{"formula": "Ba4Sb2Te", "sg": "Pnma", "xc": "r2SCAN+rVV10", "total magnetic moment per atom [μ_B/atom]": 0.00}
{"formula": "Bi3Ba7CsSe3", "sg": "R3", "xc": "r2SCAN+rVV10", "theoretical density [g/cm³]": 5.85, "energy relative to the most stable decomposition products [meV per atom]": 60, "atomization energy per atom [eV/atom]": 3.87}
{"formula": "GaLa2N3", "sg": "C2/c", "xc": "r2SCAN+rVV10", "bulk modulus B [GPa]": 137}
{"formula": "YHoLi2Te4", "sg": "P2/m", "xc": "r2SCAN+rVV10", "formation energy per atom [eV/atom]": -1.49}
{"formula": "Ti3Ca2Ge4", "sg": "P21/c", "xc": "GGA-PBEsol", "cell volume per atom [Å^3/atom]": 18.6}
{"formula": "ScCuGe", "sg": "P-62m", "case": "(11-21) surface", "xc": "r²SCAN", "remark": "on the CuGe side of (11−21), with the saddle 0.42 eV below the gas", "kinetic barrier to dissociative adsorption of NH3 gas with the r2SCAN meta-GGA [eV]": 0.00}
{"formula": "Pt2IrCo2", "sg": "R-3m", "xc": "r²SCAN", "cell volume per atom [Å^3/atom]": 13.6}
{"formula": "Sc2HTe", "sg": "P4/nmm", "xc": "r2SCAN+rVV10", "formation energy per atom [eV/atom]": -0.83}
{"formula": "Ga2Ni5C", "sg": "Cmm2", "case": "(001) slab, slab: large", "xc": "BEEF-vdW, on RPBE's structures", "E_ads of COOH (BEEF-vdW) [eV]": -0.84, "E_ads of HCOO (BEEF-vdW) [eV]": -0.39, "COOH adsorption energy minus HCOO adsorption energy using the BEEF-vdW functional [eV]": -0.45}
{"formula": "RbAl6Si2F27", "sg": "R32", "xc": "r²SCAN", "total magnetic moment per atom [μ_B/atom]": 0.00}
{"formula": "Ru4WZrScLu", "sg": "R3m", "xc": "r²SCAN", "bulk modulus B [GPa]": 198}
{"formula": "NiScB2", "sg": "Cmcm", "xc": "r²SCAN", "shear elastic modulus [GPa]": 158, "E-modulus [GPa]": 377}